{"compound": "Int-1 of aqueous Mo–O bond breaking in the MoO3 model cluster MoO2(OH)–OMoO2OH by H2O2 (no O–O cleavage)", "system": "3 further explicit waters, etchant at 1 mol/L, a path on which the metal first binds the new group; at this point: with the bond whole and a new group other than water on the metal", "method": "ωB97M-V/SMD//B3LYP-D4", "Wiberg index of the scissile Mo–O bond to the leaving group": 0.62, "IAO charge on the central Mo atom [e]": 1.88, "IAO atomic charge on the departing O atom [e]": -0.80}